Simulation summary

1. cubic C (#227), substitutional B dopant adjacent to a substitutional Si dopant, charge 0, spin 1/2, about C3v symmetry, nucleus: C with 4 C at 1.53 to 1.54 Å, 3.71 Å from the atom with the most spin, mean of 3 alike: r²SCAN on HSE06 geometries (remark: in a test radical the isotropic part was over 25% off the all-electron value) A_iso(¹³C) 8.82 MHz, axial component b of the carbon-13 hyperfine tensor (A∥ = a + 2b) 2.01 MHz
2. 4H-CSi (#186), C-site S, 4H polytype, charge +1, spin 1/2, on the hexagonal site of C, about Cs symmetry, nucleus: C with 4 Si at 1.88 to 1.89 Å, 3.56 Å from the atom with the most spin, mean of 2 alike: PBEsol on HSE06 geometries A_iso(¹³C) 27.3 MHz, axial component b of the carbon-13 hyperfine tensor (A∥ = a + 2b) 0.14 MHz, local spin population from Voronoi analysis 0.005 electrons